Computed values

DFT-r2SCAN predicts that Sc₄AsP₃ (Cmmm) has a Sc 3d orbital occupancy per atom of 1.8, an As 4s orbital occupancy per atom of 1.6, a centroid of the occupied As 4s PDOS (E_F = 0) of -10.64 eV, an As 4p orbital occupancy per atom of 4.0, a centroid of the occupied As 4p PDOS (E_F = 0) of -2.50 eV and a P 3p orbital occupancy per atom of 4.1.

r2SCAN+rVV10 gives anti-Ruddlesden-Popper Ba4Sb2O (I4/mmm) a Ba 5p orbital occupancy per atom of 5.9, an occupied Ba 5p band centre relative to the VBM of -13.34 eV, a Sb 5s orbital occupancy per atom of 1.8, an occupied Sb 5s band centre relative to the VBM of -7.76 eV, a Sb 5p orbital occupancy per atom of 4.9 and an occupied Sb 5p band centre relative to the VBM of -0.95 eV.

DFT-r2SCAN gives BaPbSn (P3m1) a Ba 5p orbital occupancy per atom of 5.9, an occupied Ba 5p band centre relative to the VBM of -14.37 eV, a Pb 6s orbital occupancy per atom of 1.7, an occupied Pb 6s band centre relative to the VBM of -8.88 eV, a Pb 6p orbital occupancy per atom of 3.0 and an occupied Pb 6p band centre relative to the VBM of -2.48 eV.

DFT-r2SCAN gives AgBiW₂O₈ (I4̄) an Ag 4d orbital occupancy per atom of 9.9, an occupied Ag 4d band centre relative to the VBM of -0.65 eV, a Bi 6s orbital occupancy per atom of 1.8, an occupied Bi 6s band centre relative to the VBM of -8.68 eV, a Bi 6p orbital occupancy per atom of 1.1 and an occupied Bi 6p band centre relative to the VBM of -5.03 eV.